Relaxed structures from a DFT study of Pd on Ge's site in Ge4Se3S (P-1)

They can include metastable forms and reference structures, such as a clean host or a free molecule. Learned potentials proposed many of the starting structures, and made any amorphous part.

A periodic cell (Ge31PdS8Se24), relaxed in r2SCAN+rVV10 with forces of up to 0.15 eV/Å left:
64
Lattice="-11.7588 0.0165 -0.0215 3.5389 -2.9523 -10.8487 -3.7098 -11.5476 0.0072" pbc="T T T"
Ge -6.945 -7.609 -9.561
Ge -11.668 -13.417 -9.503
Ge -5.8 -13.41 -9.471
Ge -9.301 -10.527 -9.456
Ge -3.439 -10.533 -9.475
Ge -1.065 -7.66 -9.519
Ge -4.486 -4.793 -9.415
Ge 1.385 -4.806 -9.373
Se -8.303 -13.794 -9.197
Se -5.948 -10.884 -9.216
Se -0.054 -10.903 -9.191
Se -9.441 -7.991 -9.222
Se -3.569 -8.017 -9.214
Se -7.02 -5.087 -9.24
Se -1.141 -5.133 -9.189
Se -2.4 -13.812 -9.062
S -8.841 -10.876 -7.08
S -2.97 -10.874 -7.08
Se -6.527 -7.955 -7.044
Se -0.637 -8.002 -7.005
S -9.946 -5.117 -7.037
S -4.04 -5.115 -7.049
Se -7.583 -2.163 -7.016
Se -1.681 -2.194 -6.924
Ge -8.791 -13.286 -6.72
Ge -2.957 -13.196 -6.67
Ge -12.307 -10.519 -6.708
Ge -6.457 -10.486 -6.711
Ge -9.872 -7.552 -6.7
Ge -4.014 -7.532 -6.712
Ge -1.642 -4.771 -6.686
Ge -7.553 -4.705 -6.693
Pd -10.2 -1.613 -4.341
Ge -10.127 -9.833 -4.187
Ge -11.33 -4.049 -4.163
Ge -7.172 -12.607 -4.051
Ge -4.383 -9.622 -4.076
Ge -7.909 -6.911 -4.15
Ge -2.042 -6.903 -4.132
Ge -5.541 -3.914 -4.108
S -8.945 -3.671 -3.998
Se -9.976 -12.328 -3.907
Se -4.306 -12.126 -3.777
S -7.779 -9.311 -3.795
S -2.006 -9.3 -3.824
Se -11.295 -6.611 -3.847
Se -5.411 -6.457 -3.829
S -3.183 -3.457 -3.787
Se -9.424 -0.788 -2.076
Se -10.745 -9.449 -1.699
Se -8.38 -6.422 -1.666
Se -11.879 -3.591 -1.666
Ge -13.261 -9.824 -1.557
Se -4.873 -9.298 -1.573
Se -2.497 -6.403 -1.64
Ge -8.58 -3.854 -1.6
Se -6.035 -3.573 -1.625
Se -3.501 -0.611 -1.522
Ge -7.396 -9.616 -1.414
Ge -10.856 -6.911 -1.358
Ge -2.64 -3.865 -1.43
Ge -6.061 -1.023 -1.408
Ge -4.987 -6.77 -1.324
Ge -0.078 -1.085 -1.268

A periodic cell (Ge31PdS8Se24, atomic moments summing to 1.6 μB), relaxed in r2SCAN+rVV10 with forces of up to 0.11 eV/Å left:
64
Lattice="-11.7588 0.0165 -0.0215 3.5389 -2.9523 -10.8487 -3.7098 -11.5476 0.0072" pbc="T T T"
Ge -6.947 -7.655 -9.551
Ge -5.81 -13.451 -9.475
Ge -11.775 -13.402 -9.518
Ge -1.053 -7.718 -9.462
Ge -9.355 -10.59 -9.414
Ge -3.457 -10.554 -9.449
Ge -4.471 -4.815 -9.418
Ge 1.389 -4.79 -9.399
Se -8.323 -13.828 -9.196
Se -5.966 -10.921 -9.212
Se -9.453 -8.05 -9.221
Se -3.568 -8.025 -9.208
Se -1.119 -5.18 -9.169
Se -7.005 -5.126 -9.238
Se -2.46 -13.815 -9.011
Se -0.101 -10.941 -8.993
S -8.847 -10.92 -7.064
S -9.922 -5.199 -7.066
S -3.094 -10.847 -7.032
Se -6.528 -7.995 -7.041
S -4.036 -5.141 -7.047
Se -7.53 -2.288 -7.032
Se -0.659 -8.077 -6.923
Se -1.68 -2.223 -6.947
Ge -8.719 -13.329 -6.678
Ge -6.468 -10.527 -6.714
Ge -9.876 -7.613 -6.7
Ge -4.011 -7.552 -6.707
Ge -7.535 -4.845 -6.706
Ge -1.637 -4.779 -6.671
Ge -2.918 -13.196 -6.513
Ge -0.769 -10.605 -6.51
Pd -12.484 -12.854 -4.956
Ge -10.192 -9.759 -4.174
Ge -11.259 -3.981 -4.222
Ge -6.961 -12.631 -4.05
Ge -4.47 -9.648 -4.074
Ge -7.93 -6.895 -4.123
Ge -2.08 -6.858 -4.121
Ge -5.48 -3.906 -4.101
Se -10.077 -12.274 -3.972
S -8.903 -3.672 -3.974
Se -4.437 -12.2 -3.863
Se -11.303 -6.506 -3.859
S -7.836 -9.314 -3.783
S -2.066 -9.249 -3.825
Se -5.411 -6.459 -3.81
S -3.105 -3.505 -3.764
Se -9.412 -0.679 -2.366
Se -10.772 -9.384 -1.699
Se -11.817 -3.557 -1.735
Ge -13.279 -9.846 -1.574
Se -4.908 -9.323 -1.561
Se -8.402 -6.414 -1.642
Se -2.498 -6.407 -1.619
Ge -8.558 -3.827 -1.584
Se -6.011 -3.548 -1.638
Se -3.598 -0.632 -1.565
Ge 0.004 -1.04 -1.484
Ge -7.443 -9.647 -1.401
Ge -10.89 -6.849 -1.362
Ge -2.584 -3.86 -1.417
Ge -6.161 -1.01 -1.449
Ge -4.998 -6.784 -1.312

A periodic cell (Ge31PdS8Se24, charge +2), relaxed in r2SCAN+rVV10:
64
Lattice="-11.7588 0.0165 -0.0215 3.5389 -2.9523 -10.8487 -3.7098 -11.5476 0.0072" pbc="T T T"
Ge -11.778 -13.418 -9.494
Ge -5.811 -13.422 -9.482
Ge -1.072 -7.718 -9.473
Ge -6.972 -7.628 -9.548
Ge -9.354 -10.598 -9.43
Ge -3.449 -10.537 -9.438
Ge -4.473 -4.797 -9.388
Ge 1.389 -4.807 -9.37
Se -5.958 -10.908 -9.18
Se -9.473 -8.055 -9.195
Se -3.585 -8.015 -9.197
Se -7.004 -5.108 -9.154
Se -8.304 -13.81 -9.143
Se -1.114 -5.196 -9.138
Se -0.1 -10.959 -8.988
Se -2.432 -13.841 -8.95
S -8.862 -10.914 -7.069
S -3.072 -10.837 -7.023
Se -6.53 -7.986 -7.046
S -9.956 -5.225 -7.048
S -4.033 -5.139 -7.035
Se -7.536 -2.289 -6.993
Se -1.651 -2.223 -6.971
Se -0.66 -8.07 -6.948
Ge -6.505 -10.506 -6.697
Ge -9.893 -7.636 -6.696
Ge -4.017 -7.552 -6.686
Ge -8.714 -13.312 -6.625
Ge -7.574 -4.863 -6.629
Ge -1.636 -4.766 -6.645
Ge -2.918 -13.159 -6.475
Ge -0.747 -10.581 -6.521
Pd -8.712 -1.375 -4.915
Ge -10.231 -9.709 -4.19
Ge -11.262 -4.002 -4.208
Ge -4.489 -9.642 -4.105
Ge -7.945 -6.891 -4.14
Ge -2.095 -6.822 -4.129
Ge -5.46 -3.927 -4.101
Ge -6.98 -12.629 -4.031
Se -10.076 -12.258 -4.008
S -8.88 -3.685 -3.983
Se -4.457 -12.229 -3.936
S -2.086 -9.233 -3.876
S -7.878 -9.321 -3.816
Se -11.313 -6.516 -3.848
Se -5.425 -6.479 -3.824
S -3.088 -3.479 -3.772
Se -9.368 -0.729 -2.51
Ge -13.303 -9.88 -1.673
Se -10.813 -9.37 -1.716
Se -8.399 -6.403 -1.656
Se -11.817 -3.565 -1.72
Se -4.934 -9.34 -1.583
Se -2.504 -6.425 -1.614
Ge -8.549 -3.818 -1.569
Se -6.004 -3.539 -1.648
Ge 0.04 -1.056 -1.596
Se -3.6 -0.616 -1.566
Ge -6.167 -1.001 -1.451
Ge -7.47 -9.627 -1.44
Ge -2.595 -3.875 -1.421
Ge -10.895 -6.823 -1.348
Ge -5.01 -6.797 -1.334

A periodic cell (Ge31PdS8Se24, charge -2), relaxed in r2SCAN+rVV10:
64
Lattice="-11.7588 0.0165 -0.0215 3.5389 -2.9523 -10.8487 -3.7098 -11.5476 0.0072" pbc="T T T"
Ge -5.827 -13.473 -9.458
Ge -11.797 -13.367 -9.54
Ge -6.965 -7.689 -9.526
Ge -9.37 -10.603 -9.405
Ge -1.037 -7.649 -9.423
Ge -4.506 -4.845 -9.441
Ge 1.364 -4.717 -9.418
Se -8.38 -13.854 -9.269
Ge -3.38 -10.594 -9.344
Se -7.04 -5.154 -9.269
Se -5.921 -10.922 -9.22
Se -9.458 -8.061 -9.2
Se -3.552 -8.04 -9.199
Se -1.156 -5.092 -9.216
Se -2.473 -13.778 -8.999
Se -0.078 -10.928 -8.934
S -8.796 -10.971 -7.063
S -4.072 -5.155 -7.067
S -9.924 -5.15 -7.071
Se -7.52 -2.305 -7.056
S -3.069 -10.843 -6.951
Se -6.516 -8.026 -7.027
Se -1.816 -2.211 -6.975
Se -0.676 -7.911 -6.941
Ge -4.953 -1.837 -6.755
Ge -6.418 -10.576 -6.734
Ge -9.946 -7.556 -6.686
Ge -4.004 -7.562 -6.719
Ge -7.546 -4.837 -6.735
Ge -1.678 -4.726 -6.708
Ge -2.844 -13.208 -6.34
Ge -12.474 -10.639 -6.314
Pd -12.458 -12.834 -5.125
Ge -10.112 -9.821 -4.161
Ge -11.21 -4.011 -4.214
Ge -7.014 -12.584 -4.062
Ge -4.446 -9.64 -4.082
Ge -7.944 -6.878 -4.073
Ge -2.074 -6.85 -4.12
Ge -5.518 -3.878 -4.086
Se -9.995 -12.294 -3.877
Se -4.436 -12.168 -3.858
S -8.889 -3.788 -3.909
S -2.048 -9.231 -3.811
Se -11.313 -6.542 -3.837
Se -5.428 -6.433 -3.8
S -3.141 -3.474 -3.771
S -7.767 -9.31 -3.747
Se -9.394 -0.692 -2.458
Se -10.743 -9.411 -1.697
Se -11.834 -3.543 -1.743
Ge -13.248 -9.901 -1.57
Se -4.864 -9.286 -1.559
Se -8.378 -6.486 -1.573
Se -2.5 -6.368 -1.617
Ge -8.573 -3.884 -1.573
Se -6.019 -3.551 -1.62
Ge 0.038 -1.021 -1.502
Se -3.526 -0.631 -1.542
Ge -7.387 -9.644 -1.365
Ge -2.598 -3.818 -1.429
Ge -6.102 -0.996 -1.397
Ge -10.87 -6.897 -1.336
Ge -4.991 -6.751 -1.301

A periodic cell (Ge31PdS8Se24, charge -1, atomic moments summing to 0.8 μB), relaxed in r2SCAN+rVV10:
64
Lattice="-11.7588 0.0165 -0.0215 3.5389 -2.9523 -10.8487 -3.7098 -11.5476 0.0072" pbc="T T T"
Ge -6.956 -7.613 -9.568
Ge -11.682 -13.423 -9.537
Ge -5.806 -13.42 -9.481
Ge -9.306 -10.533 -9.459
Ge -3.433 -10.534 -9.467
Ge -1.071 -7.65 -9.53
Ge -4.507 -4.783 -9.447
Ge 1.384 -4.802 -9.41
Se -8.314 -13.792 -9.203
Se -2.411 -13.814 -9.161
Se -5.942 -10.891 -9.216
Se -0.056 -10.905 -9.194
Se -9.447 -8 -9.223
Se -3.572 -8.012 -9.223
Se -7.035 -5.095 -9.228
Se -1.148 -5.127 -9.201
S -8.84 -10.883 -7.082
S -2.972 -10.872 -7.089
S -9.952 -5.112 -7.055
S -4.049 -5.112 -7.071
Se -6.531 -7.964 -7.048
Se -0.65 -8.005 -7.012
Se -7.584 -2.174 -7.036
Se -1.674 -2.198 -6.955
Ge -8.791 -13.292 -6.71
Ge -2.904 -13.231 -6.683
Ge -12.326 -10.525 -6.708
Ge -6.455 -10.495 -6.714
Ge -9.889 -7.54 -6.699
Ge -4.016 -7.522 -6.717
Ge -1.649 -4.758 -6.692
Ge -7.566 -4.704 -6.679
Pd -10.204 -1.624 -4.342
Ge -10.163 -9.838 -4.163
Ge -11.317 -3.998 -4.177
Ge -7.126 -12.614 -4.079
Ge -4.376 -9.653 -4.079
Ge -7.928 -6.917 -4.13
Ge -2.023 -6.946 -4.131
Ge -5.561 -3.902 -4.107
S -8.942 -3.718 -3.968
Se -10.052 -12.318 -3.911
S -7.796 -9.323 -3.791
S -1.994 -9.333 -3.792
Se -11.292 -6.615 -3.845
Se -5.423 -6.452 -3.84
S -3.194 -3.479 -3.8
Se -4.367 -12.149 -3.746
Se -9.439 -0.737 -1.956
Se -10.722 -9.448 -1.666
Se -2.51 -6.399 -1.651
Se -11.887 -3.577 -1.674
Se -4.868 -9.294 -1.585
Se -8.382 -6.457 -1.643
Ge -8.594 -3.882 -1.602
Se -6.051 -3.571 -1.63
Se -3.532 -0.634 -1.565
Ge -13.245 -9.811 -1.481
Ge -7.391 -9.645 -1.415
Ge -10.863 -6.918 -1.364
Ge -2.645 -3.863 -1.447
Ge -6.103 -1.012 -1.434
Ge -4.996 -6.771 -1.34
Ge -0.09 -1.065 -1.254

A periodic cell (Ge31PdS8Se24, charge +1, atomic moments summing to 0.8 μB), relaxed in r2SCAN+rVV10:
64
Lattice="-11.7588 0.0165 -0.0215 3.5389 -2.9523 -10.8487 -3.7098 -11.5476 0.0072" pbc="T T T"
Ge -11.785 -13.405 -9.495
Ge -5.822 -13.431 -9.466
Ge -1.069 -7.715 -9.471
Ge -6.961 -7.631 -9.534
Ge -9.349 -10.597 -9.417
Ge -3.462 -10.542 -9.442
Ge -4.47 -4.803 -9.374
Ge 1.393 -4.797 -9.386
Se -5.974 -10.906 -9.195
Se -9.464 -8.055 -9.219
Se -3.588 -8.013 -9.201
Se -1.118 -5.18 -9.162
Se -6.998 -5.108 -9.169
Se -8.321 -13.818 -9.147
Se -2.45 -13.823 -8.982
Se -0.1 -10.951 -8.995
S -8.861 -10.905 -7.06
S -9.943 -5.212 -7.056
S -3.096 -10.851 -7.029
Se -6.532 -7.977 -7.036
S -4.03 -5.139 -7.024
Se -7.55 -2.278 -6.986
Se -1.681 -2.217 -6.954
Se -0.66 -8.057 -6.939
Ge -6.489 -10.505 -6.705
Ge -9.888 -7.628 -6.707
Ge -4.01 -7.553 -6.694
Ge -1.629 -4.768 -6.669
Ge -8.722 -13.306 -6.629
Ge -7.568 -4.859 -6.638
Ge -2.927 -13.185 -6.496
Ge -0.77 -10.581 -6.524
Pd -8.712 -1.361 -4.906
Ge -10.214 -9.741 -4.19
Ge -11.248 -3.997 -4.223
Ge -4.486 -9.636 -4.096
Ge -7.947 -6.899 -4.13
Ge -2.092 -6.82 -4.132
Ge -5.463 -3.928 -4.094
Ge -6.972 -12.632 -4.034
Se -10.059 -12.281 -3.989
S -8.875 -3.699 -3.975
Se -4.449 -12.211 -3.925
S -2.076 -9.23 -3.875
Se -11.308 -6.511 -3.861
S -7.864 -9.331 -3.799
Se -5.429 -6.481 -3.817
S -3.089 -3.495 -3.773
Se -9.369 -0.721 -2.503
Ge -13.298 -9.878 -1.668
Se -10.811 -9.373 -1.712
Se -11.816 -3.557 -1.736
Se -4.93 -9.331 -1.58
Se -8.4 -6.411 -1.643
Se -2.5 -6.425 -1.62
Ge -8.552 -3.833 -1.567
Se -6.005 -3.546 -1.637
Ge 0.043 -1.048 -1.589
Se -3.609 -0.627 -1.561
Ge -7.467 -9.636 -1.416
Ge -10.898 -6.83 -1.361
Ge -2.593 -3.87 -1.42
Ge -6.168 -1.013 -1.442
Ge -5.009 -6.788 -1.322

A periodic cell (Ge31PdS8Se24), relaxed in r2SCAN+rVV10:
64
Lattice="-11.7588 0.0165 -0.0215 3.5389 -2.9523 -10.8487 -3.7098 -11.5476 0.0072" pbc="T T T"
Ge -5.937 -13.422 -9.508
Ge -1.097 -7.667 -9.514
Ge -6.984 -7.596 -9.527
Ge -11.803 -13.391 -9.385
Ge -9.338 -10.558 -9.439
Ge -3.459 -10.565 -9.43
Ge -4.538 -4.78 -9.4
Ge 1.365 -4.789 -9.432
Se -8.439 -13.798 -9.172
Se -2.514 -13.794 -9.165
Se -5.988 -10.895 -9.22
Se -9.481 -8.02 -9.232
Se -3.6 -8.024 -9.226
Se -7.053 -5.076 -9.156
Se -1.158 -5.132 -9.227
Se -0.109 -10.902 -9.133
S -8.874 -10.884 -7.072
S -3.049 -10.9 -7.053
S -9.992 -5.14 -7.073
Se -6.542 -7.967 -7.031
Se -0.69 -7.969 -7
S -4.069 -5.15 -7.048
Se -1.777 -2.214 -7.011
Se -7.644 -2.195 -6.765
Ge -2.987 -13.317 -6.654
Ge -6.489 -10.501 -6.733
Ge -9.928 -7.555 -6.721
Ge -4.021 -7.565 -6.721
Ge -1.678 -4.76 -6.729
Ge -8.782 -13.28 -6.637
Ge -0.673 -10.505 -6.639
Ge -7.626 -4.786 -6.623
Pd -8.442 -1.586 -4.358
Ge 0.375 -4.034 -4.167
Ge -4.388 -9.72 -4.131
Ge -10.184 -9.642 -4.146
Ge -7.941 -6.873 -4.102
Ge -2.089 -6.915 -4.127
Ge -5.448 -3.922 -4.124
Ge -3.122 -1.125 -4.11
Se -4.286 -12.275 -3.902
Se -9.964 -12.101 -3.919
S -9.054 -3.813 -3.912
S -7.824 -9.279 -3.786
S -1.996 -9.33 -3.845
Se -11.346 -6.534 -3.845
Se -5.431 -6.464 -3.824
S -3.067 -3.545 -3.774
Se -9.239 -0.811 -2.141
Se -10.793 -9.34 -1.655
Se -11.865 -3.57 -1.679
Se -6.038 -3.522 -1.681
Ge -13.257 -9.883 -1.582
Se -4.881 -9.343 -1.628
Se -8.389 -6.458 -1.607
Se -2.498 -6.469 -1.623
Se -3.477 -0.665 -1.613
Ge -8.58 -3.906 -1.528
Ge 0.057 -1.075 -1.496
Ge -7.391 -9.676 -1.416
Ge -2.628 -3.908 -1.406
Ge -6.034 -0.988 -1.407
Ge -10.898 -6.816 -1.332
Ge -4.996 -6.817 -1.327

A periodic cell (Ge31PdS8Se24, charge -1, atomic moments summing to 0.8 μB), relaxed in r2SCAN+rVV10 with forces of up to 0.10 eV/Å left:
64
Lattice="-11.7588 0.0165 -0.0215 3.5389 -2.9523 -10.8487 -3.7098 -11.5476 0.0072" pbc="T T T"
Ge -6.909 -7.694 -9.562
Ge -5.756 -13.49 -9.475
Ge -11.738 -13.38 -9.541
Ge -0.986 -7.709 -9.477
Ge -9.333 -10.617 -9.446
Ge -3.374 -10.601 -9.428
Ge -4.419 -4.856 -9.437
Ge 1.44 -4.769 -9.436
Se -6.954 -5.158 -9.259
Se -8.28 -13.87 -9.224
Se -5.905 -10.958 -9.242
Se -9.414 -8.076 -9.239
Se -3.509 -8.056 -9.242
Se -1.072 -5.154 -9.238
Se -2.409 -13.809 -9.024
Se -0.054 -10.942 -8.987
S -8.781 -10.96 -7.096
Se -6.473 -8.034 -7.063
S -9.863 -5.194 -7.099
S -3.967 -5.188 -7.075
S -3.059 -10.859 -7.022
Se -0.632 -7.978 -6.969
Se -7.487 -2.3 -7.045
Se -1.642 -2.254 -6.965
Ge -6.398 -10.572 -6.753
Ge -9.877 -7.606 -6.723
Ge -3.947 -7.597 -6.75
Ge -7.486 -4.854 -6.731
Ge -1.56 -4.816 -6.725
Ge -4.952 -1.812 -6.712
Ge -2.837 -13.199 -6.472
Ge -12.463 -10.602 -6.4
Pd -12.424 -12.863 -5.057
Ge -10.123 -9.835 -4.201
Ge -11.149 -4.07 -4.243
Ge -4.435 -9.689 -4.111
Ge -7.929 -6.897 -4.105
Ge -2.038 -6.892 -4.143
Ge -5.443 -3.944 -4.116
Ge -3.226 -1.118 -4.1
Se -10.001 -12.329 -3.982
Se -4.399 -12.234 -3.9
S -2.028 -9.286 -3.865
Se -11.273 -6.59 -3.865
S -8.826 -3.879 -3.938
S -7.789 -9.361 -3.802
Se -5.395 -6.493 -3.837
S -3.059 -3.543 -3.795
Se -9.345 -0.758 -2.491
Se -11.769 -3.607 -1.768
Se -10.736 -9.453 -1.721
Se -5.962 -3.597 -1.658
Ge -13.232 -9.945 -1.632
Se -4.867 -9.35 -1.599
Se -8.336 -6.541 -1.6
Se -2.452 -6.448 -1.642
Ge -8.517 -3.944 -1.592
Se -3.537 -0.69 -1.593
Ge -2.536 -3.893 -1.452
Ge -6.105 -1.051 -1.475
Ge 0.086 -1.089 -1.545
Ge -7.403 -9.702 -1.434
Ge -10.842 -6.933 -1.363
Ge -4.957 -6.812 -1.343

A periodic cell (Ge31PdS8Se24, charge -1, atomic moments summing to 0.8 μB), relaxed in r2SCAN+rVV10:
64
Lattice="-11.7588 0.0165 -0.0215 3.5389 -2.9523 -10.8487 -3.7098 -11.5476 0.0072" pbc="T T T"
Ge -6.987 -7.643 -9.579
Ge -11.754 -13.469 -9.52
Ge -5.909 -13.438 -9.547
Ge -3.493 -10.577 -9.464
Ge -1.086 -7.716 -9.495
Ge -4.555 -4.793 -9.484
Ge -9.354 -10.572 -9.431
Ge 1.351 -4.844 -9.435
Se -2.494 -13.857 -9.207
Se -8.401 -13.806 -9.206
Se -6.008 -10.915 -9.198
Se -9.485 -8.032 -9.235
Se -3.593 -8.047 -9.228
Se -1.166 -5.197 -9.212
Se -7.068 -5.122 -9.235
Se -0.101 -10.96 -9.148
S -8.915 -10.886 -7.056
S -3.073 -10.943 -7.088
Se -6.561 -7.988 -7.055
S -9.964 -5.169 -7.077
S -4.074 -5.149 -7.101
Se -0.679 -8.059 -6.961
Se -1.763 -2.253 -7.033
Se -7.68 -2.218 -7.023
Ge -8.892 -13.299 -6.654
Ge -0.748 -10.579 -6.665
Ge -6.521 -10.517 -6.694
Ge -9.888 -7.588 -6.704
Ge -4.045 -7.554 -6.734
Ge -1.694 -4.785 -6.714
Ge -7.588 -4.747 -6.682
Ge 0.743 -1.834 -6.708
Pd -12.475 -11.179 -4.285
Ge -2.008 -6.941 -4.162
Ge -11.182 -3.977 -4.218
Ge -10.237 -9.752 -4.13
Ge -4.462 -9.704 -4.07
Ge -7.927 -6.903 -4.097
Ge -5.478 -3.908 -4.127
Ge -3.155 -1.115 -4.123
Se -10.165 -12.269 -3.99
S -8.898 -3.683 -3.922
Se -4.339 -12.24 -3.848
S -7.763 -9.312 -3.78
Se -11.281 -6.552 -3.847
Se -5.402 -6.449 -3.848
S -3.081 -3.539 -3.815
S -2.086 -9.339 -3.635
Se -9.419 -0.635 -1.898
Se -2.48 -6.424 -1.672
Se -11.819 -3.56 -1.719
Se -6.001 -3.559 -1.664
Se -10.725 -9.381 -1.604
Se -4.897 -9.323 -1.583
Se -8.343 -6.48 -1.601
Ge -8.558 -3.892 -1.619
Se -3.589 -0.669 -1.639
Ge -2.576 -3.881 -1.466
Ge -6.128 -1.021 -1.493
Ge -7.427 -9.665 -1.43
Ge -4.973 -6.783 -1.353
Ge -0.105 -1.051 -1.384
Ge -10.837 -6.859 -1.335
Ge -13.226 -9.789 -1.192

A periodic cell (Ge31PdS8Se24, charge -2), relaxed in r2SCAN+rVV10 with forces of up to 0.16 eV/Å left:
64
Lattice="-11.7588 0.0165 -0.0215 3.5389 -2.9523 -10.8487 -3.7098 -11.5476 0.0072" pbc="T T T"
Ge -11.776 -13.381 -9.61
Ge -5.786 -13.48 -9.452
Ge -6.976 -7.712 -9.527
Ge -4.499 -4.834 -9.451
Ge -9.348 -10.603 -9.385
Ge -3.405 -10.571 -9.369
Ge -1.053 -7.673 -9.397
Ge 1.373 -4.762 -9.399
Se -8.323 -13.841 -9.242
Se -5.929 -10.933 -9.215
Se -9.475 -8.064 -9.177
Se -3.574 -8.026 -9.192
Se -7.034 -5.186 -9.246
Se -1.15 -5.125 -9.177
Se -2.442 -13.8 -9.016
Se -0.069 -10.951 -8.947
S -4.078 -5.149 -7.064
Se -7.462 -2.343 -7.13
S -8.796 -10.973 -7.041
S -3.08 -10.863 -6.984
Se -6.511 -8.01 -7.022
S -9.932 -5.162 -7.048
Se -1.768 -2.211 -6.955
Se -0.674 -7.963 -6.908
Ge -6.418 -10.563 -6.725
Ge -9.935 -7.57 -6.66
Ge -4 -7.558 -6.698
Ge -7.536 -4.85 -6.732
Ge -1.685 -4.739 -6.684
Ge -4.943 -1.844 -6.742
Ge -2.81 -13.239 -6.438
Ge -12.471 -10.692 -6.388
Pd -12.423 -12.891 -5.207
Ge -11.237 -3.982 -4.176
Ge -10.176 -9.801 -4.138
Ge -7.962 -6.88 -4.075
Ge -2.074 -6.884 -4.094
Ge -5.516 -3.856 -4.062
Ge -6.956 -12.572 -4.042
Ge -4.408 -9.678 -4.035
Se -10.094 -12.276 -3.893
S -8.919 -3.679 -3.904
Se -4.404 -12.2 -3.78
Se -11.308 -6.528 -3.812
Se -5.446 -6.428 -3.799
S -7.813 -9.306 -3.749
S -2.035 -9.258 -3.719
S -3.132 -3.459 -3.748
Se -9.45 -0.66 -2.112
Se -10.747 -9.401 -1.66
Se -11.844 -3.547 -1.693
Se -8.38 -6.442 -1.585
Se -2.516 -6.373 -1.591
Ge -8.595 -3.835 -1.562
Se -6.04 -3.528 -1.606
Se -4.904 -9.265 -1.541
Se -3.584 -0.61 -1.546
Ge -13.258 -9.841 -1.401
Ge -7.429 -9.625 -1.365
Ge -2.608 -3.831 -1.407
Ge -6.158 -0.966 -1.415
Ge -10.863 -6.884 -1.316
Ge -5.015 -6.73 -1.307
Ge -0.037 -1.027 -1.34

A periodic cell (Ge31PdS8Se24, charge -2), relaxed in r2SCAN+rVV10 with forces of up to 0.17 eV/Å left:
64
Lattice="-11.7588 0.0165 -0.0215 3.5389 -2.9523 -10.8487 -3.7098 -11.5476 0.0072" pbc="T T T"
Ge -11.788 -13.379 -9.654
Ge -6.981 -7.712 -9.559
Ge -5.788 -13.478 -9.483
Ge -4.508 -4.826 -9.491
Ge -9.348 -10.6 -9.411
Ge -3.408 -10.566 -9.403
Ge -1.057 -7.671 -9.43
Ge 1.364 -4.764 -9.421
Se -8.325 -13.834 -9.274
Se -7.043 -5.186 -9.275
Se -5.93 -10.932 -9.244
Se -9.477 -8.063 -9.204
Se -3.575 -8.021 -9.224
Se -1.159 -5.126 -9.198
Se -2.449 -13.8 -9.045
Se -0.071 -10.953 -8.982
Se -7.455 -2.35 -7.18
S -8.794 -10.975 -7.069
Se -6.517 -8.016 -7.051
S -9.94 -5.162 -7.073
S -4.086 -5.147 -7.098
S -3.086 -10.859 -7.018
Se -1.763 -2.207 -6.981
Se -0.68 -7.968 -6.939
Ge -6.415 -10.564 -6.751
Ge -7.539 -4.853 -6.764
Ge -4.938 -1.845 -6.771
Ge -9.941 -7.571 -6.685
Ge -4.006 -7.555 -6.733
Ge -1.697 -4.735 -6.708
Ge -2.809 -13.237 -6.471
Ge -12.477 -10.695 -6.433
Pd -12.418 -12.9 -5.267
Ge -10.188 -9.799 -4.166
Ge -11.248 -3.974 -4.194
Ge -6.933 -12.586 -4.072
Ge -4.4 -9.689 -4.064
Ge -7.96 -6.884 -4.109
Ge -2.078 -6.898 -4.117
Ge -5.511 -3.859 -4.09
Se -10.109 -12.272 -3.926
S -8.933 -3.656 -3.932
Se -4.386 -12.208 -3.788
S -7.824 -9.306 -3.777
Se -11.311 -6.525 -3.84
Se -5.444 -6.432 -3.831
S -3.125 -3.472 -3.774
S -2.034 -9.272 -3.73
Se -9.456 -0.655 -2.016
Se -10.748 -9.397 -1.683
Se -11.844 -3.554 -1.705
Se -4.909 -9.27 -1.571
Se -8.386 -6.44 -1.621
Se -2.517 -6.379 -1.615
Ge -8.596 -3.836 -1.593
Se -6.042 -3.525 -1.636
Se -3.586 -0.613 -1.581
Ge -6.158 -0.966 -1.452
Ge -13.259 -9.82 -1.389
Ge -7.434 -9.63 -1.394
Ge -2.608 -3.839 -1.428
Ge -10.868 -6.878 -1.346
Ge -5.018 -6.734 -1.337
Ge -0.056 -1.033 -1.325

A periodic cell (Ge31PdS8Se24), relaxed in r2SCAN+rVV10:
64
Lattice="-11.7588 0.0165 -0.0215 3.5389 -2.9523 -10.8487 -3.7098 -11.5476 0.0072" pbc="T T T"
Ge -11.799 -13.383 -9.483
Ge -5.836 -13.446 -9.454
Ge -1.072 -7.696 -9.467
Ge -6.964 -7.641 -9.527
Ge -9.36 -10.593 -9.417
Ge -3.461 -10.553 -9.432
Ge -4.477 -4.803 -9.377
Ge 1.396 -4.776 -9.401
Se -8.343 -13.817 -9.157
Se -5.981 -10.915 -9.218
Se -9.472 -8.05 -9.227
Se -3.592 -8.013 -9.21
Se -1.121 -5.154 -9.187
Se -7.003 -5.116 -9.173
Se -2.463 -13.804 -9.001
Se -0.108 -10.934 -9
S -8.85 -10.906 -7.062
S -9.946 -5.198 -7.063
S -3.114 -10.846 -7.03
Se -6.529 -7.976 -7.032
S -4.034 -5.148 -7.029
Se -7.568 -2.255 -6.957
Se -1.719 -2.212 -6.952
Se -0.679 -8 -6.946
Ge -6.466 -10.513 -6.729
Ge -9.907 -7.614 -6.709
Ge -4.003 -7.56 -6.706
Ge -1.631 -4.765 -6.694
Ge -8.725 -13.303 -6.636
Ge -7.578 -4.841 -6.64
Ge -2.924 -13.195 -6.466
Ge -0.775 -10.573 -6.48
Pd -8.693 -1.369 -4.887
Ge -10.185 -9.759 -4.187
Ge -11.237 -4.021 -4.235
Ge -6.972 -12.626 -4.062
Ge -4.483 -9.64 -4.097
Ge -7.957 -6.888 -4.104
Ge -2.093 -6.82 -4.127
Ge -5.469 -3.916 -4.097
Se -10.022 -12.262 -3.969
S -8.897 -3.782 -3.955
Se -4.434 -12.205 -3.917
S -2.073 -9.23 -3.873
Se -11.315 -6.53 -3.859
S -7.846 -9.324 -3.787
Se -5.438 -6.469 -3.816
S -3.093 -3.498 -3.775
Se -9.337 -0.738 -2.513
Ge -13.285 -9.901 -1.671
Se -10.802 -9.378 -1.708
Se -11.822 -3.554 -1.75
Se -4.919 -9.321 -1.581
Se -8.392 -6.444 -1.615
Se -2.5 -6.426 -1.615
Ge -8.566 -3.862 -1.575
Se -6.015 -3.543 -1.643
Ge 0.073 -1.047 -1.592
Se -3.585 -0.641 -1.573
Ge -7.452 -9.649 -1.406
Ge -10.896 -6.846 -1.355
Ge -2.594 -3.866 -1.426
Ge -6.15 -1.005 -1.447
Ge -5.008 -6.781 -1.321
